DFT results

When orthorhombic CaHfO3 in Pnma is calculated with PBE, the calculated band gap is 4.45 eV.

When LaIrGe3 in I4mm, No. 107 is calculated with the RPA on formation and cohesion (on PBEsol's orbitals), the energy of formation from the elements within the RPA is -0.71 eV per atom.